Computed values

the reaction producing Al(OH)2(NH2)(H2O) plus AlF2(OH)(H2O) from Al(OH)2(NHAlF(OH)(H2O))(H2O) and HF in aqueous medium (undissociated molecules at 1 mol/L in pure water, no explicit solvent) was studied in r2SCAN-D4/SMD//B3LYP-D4 (remark: checked against only a few measurements; the continuum hydrates HF too weakly), where its change in Gibbs energy on reaction at 25 °C equals -86.9 kJ mol⁻¹. the reaction SiH3(CH3) + H2O → SiH2(OH)(CH3) + H2 in aqueous solution (undissociated molecules at 1 mol/L in pure water, no explicit solvent) was studied in PBE0-D3(BJ)/SMD//B3LYP-D4 (remark: checked against only a few measurements), where its change in Gibbs energy on reaction at 25 °C equals -58.2 kJ mol⁻¹. Within r2SCAN-D4/SMD//B3LYP-D4, the aqueous reaction C6H16Si4 (SMILES C1[SiH]2C[SiH]3C[SiH]1C[SiH](C2)C3) + H2O → C6H18OSi4 (SMILES C[SiH]1C[SiH]2C[SiH](O)C[SiH](C1)C2) (undissociated molecules at 1 mol/L in pure water, no explicit solvent) (remark: checked against only a few measurements) is found to have a change in Gibbs energy on reaction at 25 °C of -59.1 kJ mol⁻¹. Within LC-ωPBE-D3(BJ)/SMD//B3LYP-D4, the aqueous reaction CH3C(O)OOH + H16GeSi9 (SMILES [SiH2]1[SiH]2[SiH2][SiH]3[SiH2][SiH]1[SiH2][SiH]([SiH2]2)[GeH2]3) → CH3COOH + H16GeOSi9 (SMILES [O]1[GeH2][SiH]2[SiH2][SiH]3[SiH2][SiH]1[SiH2][SiH]([SiH2]3)[SiH2]2) (undissociated molecules at 1 mol/L in pure water, no explicit solvent) (remark: checked against only a few measurements) is found to have a change in Gibbs energy on reaction at 25 °C of -388.7 kJ mol⁻¹.